compound; symmetry; system; functional; remark; result
oxygen vacancy occupied by one hydrogen atom in low-density amorphous InGaZnO₄ (ρ = 5.24 g/cm³); -; mean over 6 sites with 2 Ga + 1 Zn around the site; HSE06; "a learned potential made the glass; not checked against measurements; leaves out levels buried in the valence band; some of its traps are shallow in r2SCAN, and may ionise in a larger cell"; filled Kohn-Sham defect level relative to the conduction band minimum (charge -1) -1.07 eV
the reaction 10/13 Al3Ta(s) + Ta(CH3)3Cl2(g) → 0.4103 Al4C3(s) + 23/13 TaC(s) + 1/3 [AlCl3]2(g) + 9/2 H2(g); -; -; RPBE//rev-vdW-DF2; this method missed its lab check, putting depositions too far uphill; "electronic reaction energy -0.74 eV; reaction free energy with each gas at 1 bar (200 °C) -3.33 eV; reaction free energy with each gas at 1 bar (300 °C) -3.70 eV; reaction free energy with each gas at 1 bar (400 °C) -4.07 eV"
alpha-quartz SiO₂; No. 154; complex of a C dopant on an O site and a N dopant on an O site (CO–NO), charge +1, C1 symmetry, local vibrational mode: the highest of 2, mainly a stretch of N-C; PBEsol at r2SCAN's lattice; its lab check passed, but had no case like this; harmonic wavenumber 1395 cm-1
SiHClI₂ → SiHClI + I (gas phase); -; -; r2SCAN-D4//ωB97X-D3(BJ); not checked against measurements; bond dissociation energy at 0 K 2.93 eV